| crystal | space group | theory | heat of formation [eV atom⁻¹] |
|---|---|---|---|
| Li4GeSiS6 | Cm | PET-OMat-S (machine-learned potential) | -0.99 |